[PET-OMAD-S (machine-learned potential)] BaSnS3 in C2/m: enthalpy of formation = -1.13 eV per atom
[BEEF-vdW] tetragonal NiIn2 in P4/mmm, #123: average DOS within approximately ±0.2 eV of the Fermi level = 0.545 states/eV per atom, mean Fermi speed = 7.036 10⁵ m/s, Voigt–Reuss–Hill shear modulus = 31.88 GPa, E_VRH = 82.75 GPa, elastic tensor component C11 = 119.0 GPa, elastic tensor component C12 = 30.35 GPa